* monoclinic ErCl₃ in C2/m, No. 12: BLYP (remark: it relaxed far from the starting structure) enthalpy of formation -2.42 eV per atom [experimental value: formation enthalpy -231.8 kcal/mol (298 K, solution calorimetry)]
* scheelite-type NaIO₄: r²SCAN0 calculated smallest valence-to-conduction band separation at the same k-point 5.35 eV
* orthorhombic CsGdCdSe₃ in Cmcm, No. 63: PBE0 calculated VBM–CBM gap 3.75 eV [experimental value: band gap 2.54 eV (single crystal, (001) face)]
* Bi2Fe4O9 in Pbam: BLYP enthalpy of formation -1.36 eV per atom